DFT results

Q: What does HSE06 give for TlLuS2 (P63/mmc)?
A: The magnetization M is 0.00 μB/atom.

Task: estimate the r2SCAN result for tetragonal MnCuLiSe₂ (#82).
Answer: E_f -0.81 eV atom⁻¹

Task: estimate the PBE result for MnVCl6 (Fdd2).
Answer: largest atom-resolved magnetic moment 3.76 Bohr magnetons, magnetization 0.00 T and FM stabilisation energy against the most favourable competing order -1 meV per magnetic atom

Task: estimate the HSEsol result for orthorhombic SnLiNaSe₂ (#31).
Answer: E_f -0.93 eV atom⁻¹

Task: estimate the r2SCAN+rVV10 result for monoclinic Co₃Se₄O₁₀Cl₂ (#12).
Answer: volume per atom 14.4 Å³ per atom

Q: What does r2SCAN+rVV10 give for Sc2SbAs (R-3m)?
A: The E_f is -1.35 eV atom⁻¹.

Q: What does r2SCAN give for orthorhombic Zn₂BeLi₃As₃ (#44)?
A: The volume per atom is 16.2 Å³ per atom.

Q: What does r2SCAN+rVV10 give for hexagonal PaRbS₃ (#194)?
A: The mass per unit volume is 4.45 g/cc and the cohesive energy per atom is 5.15 eV atom⁻¹.